First-principles data

formula	system	functional	remark	isotropic ²⁹Si hyperfine coupling a [MHz]	axial ²⁹Si hyperfine coupling b (A∥ = a + 2b) [MHz]
c-silicon	interstitial Ca (Ca(i)), charge +1, spin 1/2, about C3v symmetry, nucleus: Si with 4 Si at 2.36 Å, 7.07 Å from the atom with the most spin, mean of 3 alike	PBEsol on HSE06 geometries	probably depends on the cell's size; the isotropic part lacks core polarization	-17.6	-0.09